formula; case; functional; remark; net Bader charge of the reacting Zn atom at the saddle point [e]; net Bader charge of the reacting O atom at the saddle point [e]; net Bader charge of the reacting Ta atom at the saddle point [e]; net Bader charge of the reacting N atom at the saddle point [e]
pristine wurtzite ZnO(10-10); reaction Ta(NMe2)5 → Ta(NMe2)4* + NMe2* (dissociative adsorption), 1.34 nm² cell; r2SCAN+rVV10; crowded by its periodic images; 1.25; -1.31; 2.68; -1.16